PbEr2Se4 (Pnma); r2SCAN+rVV10; electron mass (along b): 0.88 m_e; electron mass (along c): 1.6 m_e; electron mass (along a): 1.9 m_e
Cu1 In2 Li1 S4 (I4̄); DFT-r2SCAN; electron mass (in the ab plane): 0.21 m_e; electron mass (along c): 0.23 m_e
Hf1 Mn2 O9 Sr3 (P3̄m1); r2SCAN+U; electron mass (in the ab plane): 0.77 m_e; electron mass (along c): 0.75 m_e
Cl1 Cs1 F2 (Pnnm); DFT-r2SCAN; electron mass (along a): 3.5 m_e; electron mass (along c): 5.3 m_e; electron mass (along b): 15 m_e
Cl7 Cs2 K1 Mn2 (I4/mmm); r2SCAN+U+rVV10; electron mass (in the ab plane): 1.8 m_e; electron mass (along c): 30 m_e
RuC4O4 (Ibam); r2SCAN+rVV10; electron mass (along a): 1.6 m_e; electron mass (along c): 1.8 m_e; electron mass (along b): 9.6 m_e
Ca2 Mo1 N3 (P1̄); DFT-r2SCAN; electron mass (at 26° from the normal to the ac plane): 0.86 m_e; electron mass (at 13° from [1−11]): 1.0 m_e; electron mass (at 20° from [11−1]): 1.4 m_e
P1 Pd1 Rb1 Se4 (I4/mcm); r2SCAN+rVV10; electron mass (in the ab plane): 0.83 m_e; electron mass (along c): 0.36 m_e
Ca2 Nb1 O6 Rh1 (P2₁/c); DFT-r2SCAN; electron mass (at 6° from the normal to the ab plane): 0.48 m_e; electron mass (along b): 0.73 m_e; electron mass (at 6° from a): 0.76 m_e
ordered Cs₀.₅Na₀.₅H (P4/nmm); DFT-r2SCAN; electron mass (in the ab plane): 0.52 m_e; electron mass (along c): 0.50 m_e
Al2 Br8 In1 Na1 (P3̄m1); r2SCAN+rVV10; electron mass (in the ab plane): 0.34 m_e; electron mass (along c): 2.4 m_e
Bi1 Cs3 O8 V2 (P3̄m1); DFT-r2SCAN; electron mass (in the ab plane): 4.8 m_e; electron mass (along c): 33 m_e
RbCuMgS2 (Cmme); r2SCAN+rVV10; electron mass (along c): 0.40 m_e; electron mass (along b): 0.47 m_e; electron mass (along a): 0.51 m_e
Ca2LaFe3O8 (Pmc21); r2SCAN+U; electron mass (along c): 5.0 m_e
S1 Se2 Tl6 (C2/m); r2SCAN+rVV10; electron mass (along c): 0.17 m_e; electron mass (along b): 0.40 m_e; electron mass (normal to the bc plane): 0.73 m_e
Cu6 Ge1 S8 W1 (P6₃mc); DFT-r2SCAN; electron mass (in the ab plane): 0.50 m_e; electron mass (along c): 0.71 m_e